{"compound": "gaseous Co(vtms)(CO)(NO)⁺", "system": "doublet, rearranged, cation of: carbonyl(nitrosyl)(vinyltrimethylsilane)cobalt", "method": "ωB97X-D3(BJ)", "Hirshfeld charge on the Co atom [e]": 0.23, "Hirshfeld spin population on the Co atom": 1.78}
{"compound": "gaseous CoCp(CO)(OH2)", "system": "name: aqua(carbonyl)(cyclopentadienyl)cobalt", "method": "ωB97X-D3(BJ)", "remark": "a ground state's spin is unsure", "Hirshfeld charge on the Co atom [e]": 0.10, "Hirshfeld charge on the cyclopentadienyl ligand [e]": -0.20, "Hirshfeld charge on the carbonyl ligand [e]": -0.06, "Hirshfeld charge on the aqua ligand [e]": 0.17, "Hirshfeld spin population on the Co atom": 1.86, "Hirshfeld spin population on the cyclopentadienyl ligand": 0.15}
{"compound": "gaseous Co(NH2)(iPr-amd)⁻", "system": "triplet, anion of: amido(N,N'-diisopropylacetamidinato)cobalt", "method": "ωB97X-D3(BJ)", "Hirshfeld charge on the Co atom [e]": -0.01, "Hirshfeld charge on the amido ligand [e]": -0.41, "Hirshfeld charge on the N,N'-diisopropylacetamidinato ligand [e]": -0.58, "Hirshfeld spin population on the Co atom": 1.93, "Hirshfeld spin population on the amido ligand": 0.04, "Hirshfeld spin population on the N,N'-diisopropylacetamidinato ligand": 0.03}